DFT results

rev-vdW-DF2 gives the In(Al) defect in gahnite (Al2O4Zn) (site fraction 1/8) a theoretical maximum gap around the Fermi energy of 3.304 eV and a theoretical HOMO-LUMO gap of 3.304 eV.

DFT (PBE) gives the V(Si)^× defect in N2OSiTi (Cc) (calculated in a cell of 30 atoms) a theoretical maximum gap around the Fermi energy of 1.285 eV and a theoretical HOMO-LUMO gap of 0.769 eV.